First-principles data

| Formula | Space group | Case | Theory | Remark | Result |
|---|---|---|---|---|---|
| perovskite-phase SrTiO₃ with Pb occupying 1 of the Sr sites in 8 formula units | - | stress-free, space group R3, pseudocubic axes a ≤ b ≤ c | PBEsol | the same calculation in r2SCAN+rVV10 missed its lab check; the cell is polar, so this may be a frozen ferroelectric's response; omits the quantum motion that keeps real SrTiO3 non-polar | soft-mode frequency along a 54 cm-1; soft-mode frequency along b 54 cm-1; soft-mode frequency along c 54 cm-1; soft-mode share of the ionic permittivity along a 0.22; soft-mode share of the ionic permittivity along b 0.22; soft-mode share of the ionic permittivity along c 0.22 |
| gaseous Zr(NCO)(NMe2)3⁻ | - | doublet, anion of: tris(dimethylamido)(isocyanato)zirconium | ωB97X-D3(BJ) | - | Hirshfeld charge on the Zr atom 0.56 e; Hirshfeld charge on the isocyanato ligand -0.53 e; least positive Hirshfeld charge on one dimethylamido ligand -0.36 e; most positive Hirshfeld charge on one dimethylamido ligand -0.34 e; Hirshfeld spin population on the Zr atom 0.76; Hirshfeld spin population on the isocyanato ligand 0.05 |
| tetragonal MoSi₂ (molybdenum disilicide) | I4/mmm, tetragonal | Mo_Si center | r²SCAN | - | relaxation volume (300-site supercell) 6.6 Å³; Bader charge of the antisite Mo atom 0.43 e |
| cubic Rh (rhodium metal) | Fm-3m, cubic | kink in a densely packed, square-faceted step of type A on the (111) facet, using the kinked (15 13 23) surface without reconstruction, kink separation 12.0 Å, terraces of width 8.7 Å | r2SCAN+rVV10 on rescaled PBEsol geometries | this method missed its lab check; not converged with the slab's thickness or the k-mesh | kink formation energy 217 meV; mean distance between thermal kinks (estimated at 25 °C for independent kinks) 630 nm; mean distance between thermal kinks (estimated at 200 °C for independent kinks) 28 nm; mean distance between thermal kinks (estimated at 400 °C for independent kinks) 5.9 nm |
| gas-phase oxidative addition Cu(hfac) + H2O → CuH(hfac)(OH) | - | hfac: hexafluoroacetylacetonate | ωB97X-D3(BJ) | a species has a lower, rearranged form | reaction entropy at 298 K and 1 bar -146.3 J/(mol K); zero-point contribution to the reaction enthalpy 1.3 kJ/mol |
| clean (10-10) facet of AlN | - | ordered monolayer of the phosphonic acid C7H9O3P (R-PO(OH)2 → RPO3H* + H*, R = benzyl, H* on a surface anion), surface density 2.59 molecules per nm², 2 in each cell | r2SCAN+rVV10 on rev-vdW-DF2 geometries | this kind of calculation missed its lab check; such changes were mostly too negative; protons moved, so the layer isn't quite the equation's product | change in work function on coating (the step in the vacuum level, with no band bending) 0.54 eV |
| the reactant complex of the gas-phase oxidative addition Ru(acac)2(CO) + CH3OH → RuH(CH3O)(acac)2(CO) | - | singlet; acac: acetylacetonate | ωB97X-D3(BJ) | - | O-H distance (bond that the reaction breaks) 0.97 Å; O-H Mayer bond order (bond that the reaction breaks) 0.94; Ru-O distance (bond that the reaction forms) 2.21 Å; Ru-O Mayer bond order (bond that the reaction forms) 0.24; Ru-H distance (bond that the reaction forms) 2.64 Å; Ru-H Mayer bond order (bond that the reaction forms) 0.02 |
| Al(CH3)2Cl adsorbed on Al/Co-terminated CoAl(110) precovered with 3.3 PF3 per nm² | - | 0.91 nm² cell | optB88-vdW//rev-vdW-DF2 | the same calculation in rev-vdW-DF2 missed its lab check on clean surfaces; an adsorbate has partly split; an adsorbed state may be short-lived; it may split as it lands | change in adsorption energy from the clean surface (positive if weaker) 0.28 eV |
| a-Ga-Zn-O (cation ratio Ga:Zn = 1:1) | - | O atom (bonded to 3 Ga at 1.89 to 1.91 Å), quenched structure 5, no defects | LAK on r2SCAN geometries | such values missed their lab check; a learned potential made the glass | quadrupole coupling C_Q of ¹⁷O 4.78 MHz |
| individual Cr atom on the (0001) surface of Ti | - | - | r2SCAN+rVV10 | this method missed its lab check on barriers | hopping diffusion barrier in the easiest direction 0.009 eV |
| a-Ga-Zn-O (cation ratio Ga:Zn = 1:2) | - | quenched structure 5, no defects | r2SCAN ΔSCF | such values missed their lab check; a learned potential made the glass | change in the mean binding-energy difference O 1s less Ga 2p (relative to crystalline β-Ga2O3) -0.05 eV; change in the mean binding-energy difference O 1s less Zn 2p (relative to crystalline ZnO) -0.19 eV |
| orthorhombic IrSi (iridium monosilicide) | Pnma, orthorhombic | MnP structure with b < a < c, under uniaxial tensile stress in the [001] direction | r²SCAN | - | distance between the Ir-Si neighbours that the load stretches most (at 12.5% tensile strain) 2.660 Å; distance between the Ir-Si neighbours that the load stretches most (at 15% tensile strain) 2.709 Å; distance between the Ir-Si neighbours that the load stretches most (at 17.5% tensile strain) 2.791 Å; distance between the Ir-Si neighbours that the load stretches most (at 18.8% tensile strain) 2.816 Å; distance between the Ir-Si neighbours that the load stretches most (at 20% tensile strain) 2.738 Å |
| 1T-hafnium disulphide | P-3m1, trigonal | Ag_Hf center | r2SCAN+rVV10 | the spin is unsure | unpaired electrons (charge +1) 0.0; unpaired electrons (charge 0) 1; local moment on the Ag atom (charge 0, in its PAW sphere) 0.15 μB |
| free-standing La₂O₃ (11-20) thin film of 8 cation layers (hexagonal, P-3m1) | - | reference cell for hkl: 3.9 × 3.9 × 6.1 Å, adsorbate loading per face: 4 H₂O per 41 Å² | r2SCAN+rVV10 | not checked against measurements; some molecules are loosely bound and turn easily; sensitive to the arrangement of H | mean bond length of OH bound to 3 cations (at the face with the higher vacuum level) 2.52 Å; mean Bader charge of OH bound to 3 cations (at the face with the higher vacuum level) -0.74 e; mean bond length of OH bound to 4 cations (at the face with the higher vacuum level) 2.64 Å; mean Bader charge of OH bound to 4 cations (at the face with the higher vacuum level) -0.77 e; mean Bader charge of H2O bound to no cations (at the face with the higher vacuum level) -0.03 e; mean bond length of H2O bound to 1 cation (at the face with the higher vacuum level) 2.52 Å |
| HCl-adsorbed bixbyite In₂O₃(111) (6.8 HCl/nm², initially bare) | - | in-plane supercell area: 1.78 nm2 | r2SCAN+rVV10 | a rebuilt layer, which a real surface needn't reach | highest occupied level of the slab's upper half (relative to vacuum) -8.14 eV; lowest unoccupied level of the slab's upper half (relative to vacuum) -5.20 eV |
| first intermediate in the aqueous cleavage of the W-N bond of WO2(OH)-NHWO2OH (a cluster model of the oxidised surface of a nitride of W) by H3PO4 | - | 3 further explicit waters, etchant at 1 mol/L, a path on which the metal first binds the new group; at this point: with the bond whole and a new group other than water on the metal | ωB97M-V/SMD//B3LYP-D4 | - | W-N Wiberg bond order (bond to the leaving group) 0.47; intrinsic atomic orbital charge on the central W 2.04 e; intrinsic atomic orbital charge on the leaving N -0.94 e |
| polar orthorhombic (Pca21) ZrO2 with La on 6.25% of the cation sites and compensating vacancies on 1.56% of the O sites | - | clamped to the polar phase's (001) plane at 0% biaxial strain, in its own lowest orientation, one quasi-random Zr30La2O63 cell | r2SCAN+rVV10 | not checked against measurements | energy relative to the polar Pca21 film 0.0 meV per formula unit |
| RhSi | Pnma | K on Si's site | r²SCAN | not checked against measurements | solution energy (against bulk K and bulk Si) 5.56 eV |
| a-In-Zn-O (cation ratio In:Zn = 1:3) | - | O atom (bonded to 4 Zn at 1.91 to 2.01 Å), quenched structure 7, no defects | r2SCAN with semicore states | such values missed their lab check; a learned potential made the glass | quadrupole coupling C_Q of ¹⁷O -2.04 MHz |
| RuSi | Pm-3m | interstitial Ag | r²SCAN | not checked against measurements; it pushes an atom of Si off its site | solution energy (against bulk Ag) 8.27 eV |
| ordered Hf₀.₅Zr₀.₅O₂ | Pc, monoclinic | Sr_Hf–Sr_Hf pair, polar orthorhombic phase, Hf and Zr in alternate (001) planes, charge -1, spin 1/2, about C1 symmetry, nucleus: Hf with 7 O at 2.04 to 2.28 Å, 3.11 Å from the atom with the most spin | PBEsol on HSE06 geometries | this charge is never the stable one; the isotropic part lacks core polarization | isotropic ¹⁷⁷Hf hyperfine coupling a -5.09 MHz; axial ¹⁷⁷Hf hyperfine coupling b (A∥ = a + 2b) -0.23 MHz |
| beta-gallium(III) oxide | - | Li_Ga–Zr_Ga pair, charge +1, spin 1, on the Ga site with 4 O at a mean 1.84 Å and the Ga site with 6 O at a mean 2.00 Å, about C1 symmetry, nucleus: Ga with 6 O at 1.93 to 2.06 Å, 2.01 Å from the atom with the most spin | HSE06 | - | quadrupole coupling eQVzz/h of ⁶⁹Ga 12.3 MHz; field-gradient asymmetry η 0.58; net spin on the atom (in its Voronoi cell) -0.007 electrons; net s spin on the atom (in its PAW sphere) -0.004 electrons; net p spin on the atom (in its PAW sphere) -0.007 electrons |
| cubic TaC (tantalum monocarbide) | Fm-3m, cubic | vacancy-mediated migration of Cd, substitutional on the Ta site, paired with V_Ta | optB86b-vdW on r2SCAN geometries | not checked against measurements; an upper bound; activation energies built on it missed their lab check | migration barrier (in all three dimensions) 5.21 eV; top of the highest hop in which the guest moves (above the lowest guest-vacancy pair) 1.28 eV |
| cubic diamond (carbon) | - | vanadium at a substitutional site, charge 0, spin 1/2, about D2d symmetry, nucleus: C with 4 C at 1.50 to 1.56 Å, 2.58 Å from the atom with the most spin, mean of 8 alike | PBEsol on HSE06 geometries | not a gapped ground state in this method | isotropic ¹³C hyperfine coupling a 24.1 MHz; axial ¹³C hyperfine coupling b (A∥ = a + 2b) 1.67 MHz; net spin on the atom (in its Voronoi cell) 0.011 electrons |